Task: estimate the DFT (PBEsol) result for orthorhombic Ta$_2$Nb$_4$AsP$_5$ in Imm2, no. 44 (+3% uniaxial deformation along [001]).
Answer: energy relative to the unstrained cell 8.086 meV/atom and uniaxial stress, positive in tension 5.670 GPa

Q: What does r2SCAN meta-GGA give for trigonal MgSnN$_2$ (magnesium tin nitride) in P3m1, no. 156?
A: The lowest optical phonon at the zone centre (negative if imaginary) is 134.8 cm⁻¹.

Q: What does rVV10 give for PtMo3Te8 in Pmm2 (+0.75% biaxial strain in the (010) plane)?
A: The volume is 27.1 Å³ per atom.

Task: estimate the PET-OMat-S (machine-learned potential) result for orthorhombic NbV$_3$Si$_4$ (niobium vanadium silicide) in Pmmm, no. 47 (remark: without LO-TO splitting).
Answer: highest zone-center phonon frequency 442 cm⁻¹